First-principles data

formula & symmetry & method & result \\
\hline
Sr2AuGe3 & Fmmm, orthorhombic & r2SCAN & nearest-neighbour spacing d(Ge–Ge) 2.47 Å; Au–Ge nearest-neighbor distance 2.51 Å; Sr–Ge nearest-neighbor distance 3.38 Å; Sr–Au nearest-neighbor distance 3.41 Å \\
La4FeGa3O12 & P-1, triclinic & r2SCAN+U & Ga–O nearest-neighbor distance 1.97 Å; Fe–O nearest-neighbor distance 2.00 Å; La–O nearest-neighbor distance 2.39 Å \\
NaCr5Se8 & C2/m & r2SCAN & Cr–Se nearest-neighbor distance 2.48 Å; Na–Se nearest-neighbor distance 3.32 Å \\
Sr19Ca & P4/mmm, tetragonal & r2SCAN & Sr–Ca nearest-neighbor distance 4.20 Å; nearest-neighbour spacing d(Sr–Sr) 4.20 Å \\
Li3AuHg2In3 & P-62m, hexagonal & r2SCAN & Au–In nearest-neighbor distance 2.84 Å; Hg–In nearest-neighbor distance 2.87 Å; Li–Au nearest-neighbor distance 2.96 Å \\
Tl2Cd3F8 & C2/m, monoclinic & r2SCAN & Cd–F nearest-neighbor distance 2.21 Å; Tl–F nearest-neighbor distance 2.63 Å \\
Ti4AlGe7 & I-4m2, tetragonal & r2SCAN & nearest-neighbour spacing d(Ge–Ge) 2.58 Å; Al–Ge nearest-neighbor distance 2.59 Å; Ti–Ge nearest-neighbor distance 2.63 Å \\
LiIrCdH6 & F-43m, cubic & r2SCAN & Ir–H nearest-neighbor distance 1.66 Å; Cd–H nearest-neighbor distance 2.40 Å; Li–H nearest-neighbor distance 2.40 Å \\
Sc2Ni2Zn & P4/mbm & r2SCAN & nearest-neighbour spacing d(Ni–Ni) 2.41 Å; Sc–Ni nearest-neighbor distance 2.56 Å; Ni–Zn nearest-neighbor distance 2.68 Å \\
C18H48Si4Sn & R3, rhombohedral & r2SCAN+rVV10 & C–H nearest-neighbor distance 1.09 Å; Si–C nearest-neighbor distance 1.88 Å; Sn–C nearest-neighbor distance 2.19 Å; nearest-neighbour spacing d(Si–Si) 2.35 Å \\
YMgCu2 & Amm2 & r2SCAN & nearest-neighbour spacing d(Cu–Cu) 2.43 Å; Mg–Cu nearest-neighbor distance 2.80 Å; Y–Cu nearest-neighbor distance 2.87 Å \\
Tl3Ce3InS8 & R-3m, rhombohedral & r2SCAN+rVV10 & In–S nearest-neighbor distance 2.69 Å; Ce–S nearest-neighbor distance 2.80 Å; Tl–S nearest-neighbor distance 3.21 Å \\